According to PBEsol, wurtzite ZnS alloyed with Ca at 33.3% of the cation sites (zero stress, single Zn32Ca16S48 SQS, monodomain state) (remark: not checked against measurements) has a piezoelectric constant e33 of 0.99 C/m², a piezoelectric constant e31 of -0.21 C/m², a piezoelectric constant e15 of -0.31 C/m² and a piezoelectric constant e31,f of a clamped film of -0.43 C/m².
According to r2SCAN+rVV10, a vacuum-separated HfO2 (001) slab containing 6 cation layers and constructed from the monoclinic structure (space group P21/c) (Ca-doped on Hf sites in a 2×1 cell, 1 Ca and 1 O vacancy per 53 Å² cell, bare, dopants in the outermost cation layer) (remark: this method missed its lab check) has a segregation energy from the film's middle (negative if favorable) of -2.742 eV per Ca.
According to PBE0-D3(BJ)/SMD//B3LYP-D4, the aqueous-phase reaction In(NH2)2(NH3)-NHIn(NH2)2(NH3) + H2O2 breaking the In-N bond but not the O-O bond of H2O2 (cluster model of InN) (3 additional explicit waters, etchant concentration 1 mol/L, via initial coordination of the entering group to the metal) (remark: this method missed its lab check; the metal has fewer neighbors than in many solids, so may react far more easily than its film; the metal may hold too few waters; ωB97M-V's barriers on metals are below measured ones; forms with a further bridge, which can be much lower, were left out) has a Gibbs energy barrier at 25 °C (largest rise from the reactants or any minimum reached first) of 44.2 kJ/mol and a log10 of the Eyring rate per bond in s⁻¹ (25 °C, 1 mol/L of etchant) of 5.1.
At the r2SCAN+rVV10 level, the etch step *ZrF2 + *O + HF(g) + HF(g) → *ZrF2-F + *O-H + HF(g) (HF splitting its H-F bond over ZrF2 and O, with a second HF as the proton's relay) on fluorinated monoclinic ZrO2(001), with 7.5 bridging F per nm² (lateral cell size: 1.07 nm²) shows a change in the cell's outward dipole (after the step, with any gaseous product gone, from the surface before the step) of -0.04 e Å.
According to ωB97M-V/SMD//B3LYP-D4 with 12 explicit outer waters, the aqueous [AsO(C2O4)(OH)]²⁻ ion (trigonal pyramidal, singlet, ligand bound by 1 carboxyl O; ligand, in any protonation state: oxalate) has a total intrinsic atomic orbital charge on the outer waters of -0.60 e.
At the binary-encounter-Bethe (BEB) theory on G0W0 levels//ωB97X-D3(BJ) level, gaseous GeMe3(vinyl) (name: trimethyl(vinyl)germane) (remark: not checked against measurements) shows a total electron-impact ionization cross section at 70 eV of 18.8 Å², a total electron-impact ionization cross section at 100 eV of 18.0 Å², a total electron-impact ionization cross section at 200 eV of 13.8 Å², a total electron-impact ionization cross section at 500 eV of 7.93 Å² and a total electron-impact ionization cross section at 1000 eV of 4.76 Å².
According to r2SCAN, an O atom (bonded to 3 Ga; 2.57 Å from the defect) at an O vacancy (charge 0; the missing O was bonded to 3 Ga; nearest metals Ga at 2.1 Å, Ga at 2.1 Å, Ga at 2.3 Å, Ga at 3.0 Å and Ga at 3.2 Å) in amorphous-phase Ga2O3 (remark: such values missed their lab check; a learned potential made the glass) has a quadrupole coupling C_Q of ¹⁷O of 7.12 MHz and a field-gradient asymmetry η of 0.26.
According to r2SCAN+rVV10//rev-vdW-DF2, adsorbed H atom on the (10-15) surface of Ru precovered with 2.4 C6H5C2H5 per nm² (1.69 nm² cell, PhEt: ethylbenzene) (remark: the same calculation in rev-vdW-DF2 missed its lab check on clean surfaces) has a formation energy (against H2(g)) of -0.74 eV.
According to HSE06, interstitial Pt in PbZrO3 (Pbam) (remark: a lower state may be missing; spin-orbit coupling matters here, and is left out; less sure for a partly filled d or f shell; the host's gap is unsure; this method missed its lab check) has a transition level above valence band (0/-2) of 3.34 eV, a transition level below conduction band (0/-2) of 0.59 eV, a transition level above valence band (-2/-4) of 3.36 eV and a transition level below conduction band (-2/-4) of 0.57 eV.
According to harmonic transition-state theory on rev-vdW-DF2, the reaction HCOOH* → CHOH* + O* on Mo(110) precovered with 10.7 CO per nm² (1.12 nm² cell) (remark: this method missed its lab check on clean surfaces' barriers; any barrier to entering the layer is left out) has a log10 of the reaction probability per collision from the gas (300 °C, if the layer doesn't block it) of -5.7.
At the PBEsol on r2SCAN+rVV10 geometries level, a perovskite BaTiO3/BaSnO3 (110) superlattice (P4mm phase, stress-free 1/1 cation-layer sequence, a ≤ b along the pseudocubic axes) (remark: not checked against measurements) shows a mean Born effective charge of Ba along a of 2.78 e, a mean Born effective charge of Ba along b of 2.78 e, a mean Born effective charge of Ba along c of 2.83 e, a mean Born effective charge of Sn along a of 5.06 e, a mean Born effective charge of Sn along b of 5.06 e and a mean Born effective charge of Sn along c of 4.53 e.
According to r2SCAN+rVV10, a Si dangling bond back-bonded to three O atoms near the interface of SiO2 on Si0.75Ge0.25(110) strained to Si (4.3 Å into the amorphous SiO2 from interface 2, total charge 0, reaction: Si-H + NH3 → Si-NH2 + H2) (remark: one path at one site in one model; an end point may not be fully relaxed; may include a change elsewhere in the stack; more than one step, with one saddle converged; the path dips below its start; the reactants have a lower arrangement; not checked against measurements) has a forward barrier of 0.95 eV.
At the PBEsol on HSE06 geometries level, Cu incorporated on the Si sublattice (Cu_Si) in 3C-SiC (3C polytype, charge +1, spin 1, about C3v symmetry, nucleus: Si with 4 C at 1.87 to 1.90 Å, 3.13 Å from the atom with the most spin, mean of 3 alike) (remark: the isotropic part lacks core polarization) shows an isotropic ²⁹Si hyperfine coupling a of -1.47 MHz and an axial ²⁹Si hyperfine coupling b (A∥ = a + 2b) of -0.58 MHz.
At the r2SCAN level, a Zn atom (bonded to 4 O; 3.43 Å from the defect) at an O vacancy with one H 3.1 Å away (charge -1; as H on metal; the missing O was bonded to 2 Ga and 1 Zn; the metals nearest to the vacant site are In at 1.8 Å, Zn at 2.1 Å, Ga at 2.7 Å, In at 3.0 Å and Ga at 3.1 Å) in In-Ga-Zn oxide (amorphous, 1:1:2 metal atomic ratio) (remark: not checked against measurements; a learned potential made the glass; it may ionize in a larger cell; metals trap two of the electrons, and in HSE06 such forms are almost never as stable as charge +1; without the cell's charged background, about 0.2 eV higher per unit of positive charge; with the core hole its sign may differ) shows an initial-state Zn 1s binding-energy shift (relative to its element's mean in the defect-free film) of -0.41 eV and an initial-state Zn 1s binding-energy shift (relative to the same atom without the defect) of 0.11 eV.
At the RPBE level, diffusion of the pair of substitutional Cu and a vacancy on Ta sites along the (11-22) twin boundary in WC-type TaN (remark: not checked against measurements; not relaxed in its magnetic state) shows a segregation energy from the same defect in bulk TaN (negative if bound) of -3.33 eV.
According to HISS + transition-state theory with r2SCAN prefactors, V_O in a-Ga-Zn-O (Ga:Zn = 2:1) (168-atom supercell, sample 6) (remark: a learned potential made the glass; not checked against measurements) has a log10 of the defect's diffusivity in cm²/s (charge +2, at 100 °C) of -19.9 and a log10 of the defect's diffusivity in cm²/s (charge +2, at 200 °C) of -15.9.